* V$_5$Al (Cmmm): PBEsol volume per atom 13 A^3/atom